Crystal & Symmetry & System & Theory & Remark & Result \\
\hline
CoIr$_2$Zr$_4$ & R$\bar{3}$m & (0001) biaxial strain, ε$_∥$ = +2%, ε$_⊥$ = 0 & r²SCAN & - & N(E) within ~0.2 eV of E$_F$ 0.523 states/eV per atom; spin polarisation near the Fermi level 30.53 %; largest local spin magnetic moment μ$_{spin}$ 1.566 μ_B \\
C$_9$H$_5$F$_3$MoO$_3$ & P1 & - & DD-r2SCANH & - & theoretical E$_g$ 6.00 eV \\
Ni$_2$VTiSi$_4$ & I4/mmm & - & MS0 & doubtful: it includes the strain energy of another functional's geometry & total energy with respect to the P4/mmm configuration with 33% unlike-atom pairs 21.90 meV/atom \\
Ni$_2$CrMg$_5$O$_8$ & P4/mmm & - & r²SCAN & - & θ$_D$ from the mean sound velocity 740.0 K \\
lead(IV) sulfide (PbS$_2$) & P2$_1$/c & - & rVV10 & - & softest optical mode frequency at q = 0 (negative if unstable) 20.42 cm-1 \\
NiMnAu$_4$Ge$_2$S$_8$ & Amm2 & - & r²SCAN & - & net spin moment 0.36 μ_B/atom \\
Sn4SiCGe4 & P1 & -0.5% biaxial strain in the (001) plane & PET-OMAD-S (machine-learned potential) & - & mean atomic volume 23.6 A^3/atom \\
CoRh$_7$ & I4/mmm & - & GGA-PBEsol & - & mean atomic volume 13.2 A^3/atom \\
Pb$_5$Zn$_3$S$_8$ & Pm & - & HSE & - & theoretical E$_g$ 1.64 eV \\
Cd$_2$Rh$_3$Ba & P6/mmm & - & HSE & - & theoretical E$_g$ 0.00 eV \\
Bi$_2$NiRuTi$_2$ & I$\bar{4}$2d & +0.8% (001) biaxial strain & GGA-PBEsol & - & mean atomic volume 19.1 A^3/atom \\
GeCl$_3$ & R$\bar{3}$ & at 4 GPa & mBEEF & - & median energy of optical transitions 9.429 eV \\
BeZn5S4Te2 & R3 & - & GW (G0W0@r2SCAN) & - & onset of the high-absorption region (α ≥ 10/μm) 4.205 eV; R at 589 nm 18.94 %; refractive index n (λ = 589 nm) 2.541; extinction coefficient k at 589 nm 0.000; refractive index n (λ = 193 nm) 2.928; extinction coefficient k at 193 nm 1.982 \\
MgZnSSe & Pm & +1.6% biaxial strain in the (001) plane & evGW0@r2SCAN & - & theoretical E$_g$ 3.76 eV \\
HfLi$_4$S$_4$ & I$\bar{4}$2m & - & GGA-PBEsol & - & heat of formation -1.35 eV atom⁻¹ \\
Nb5Se2 & I4/mmm & - & LDA (VWN) & - & N(E) within ~0.2 eV of E$_F$ 0.819 states/eV per atom \\
PdAgBr6 & C2/m & +1% biaxial strain in the (001) plane & r2SCAN+D3(BJ) & - & mean atomic volume 28.9 A^3/atom \\
Ti5Mo & P-3m1 & - & HSE & - & mean atomic volume 16.5 A^3/atom \\
Ir$_3$MoTa$_4$ & I4/mmm & using the Zr$_4$MoIr$_3$ cell parameters & HSE & doubtful: a control may not isolate what it is meant to, or may not be quite as described & N(E) within ~0.2 eV of E$_F$ 0.837 states/eV per atom \\
FeCr$_3$Hf$_2$ & R$\bar{3}$m & - & PBEsol+DMFT & - & theoretical E$_g$ 0.00 eV \\
Au$_2$NaK$_3$Sb$_2$ & Pm & - & v2-sregTM & - & theoretical minimum direct energy gap 1.014 eV \\
Ru$_5$HfSi$_4$ & P4/mmm & - & HISS & - & theoretical E$_g$ 0.00 eV \\
Ti3InN & Pm-3m & +2% biaxial strain in the (001) plane, other dimensions held & PET-OMat-S (machine-learned potential) & - & elastic strain energy 10.15 meV/atom; average in-plane stress (tensile positive) 5.302 GPa \\
RuCo2IrRh2Al6 & Pmm2 & - & GGA-PBEsol & - & heat of formation -0.84 eV atom⁻¹ \\